DFT results

amorphous HfO$_{2}$ film surface with an areal OH density of 6.7/nm², tetrakis(ethylmethylamido)hafnium adsorbed, 1.19 nm² periodic slab model
functional: transition-state theory on r²SCAN+rVV10
remark: not checked against measurements; crowded by its periodic images; includes a rearrangement of the surface; one patch of a glass that a learned potential made
Arrhenius activation energy of molecular desorption (250 °C): 2.09 eV
log10 of the prefactor of molecular desorption in s⁻¹ (250 °C): 23.3
log10 of the rate constant of molecular desorption in s⁻¹ (150 °C): -1.6
log10 of the rate constant of molecular desorption in s⁻¹ (250 °C): 3.2
log10 of the rate constant of molecular desorption in s⁻¹ (350 °C): 6.4
log10 of the rate constant of molecular desorption in s⁻¹ (450 °C): 8.7